DFT results

SOGGA predicts that rock-salt ScS (Fm-3m, no. 225) (remark: without LO-TO splitting) has an ω_max(Γ) of 334 cm-1.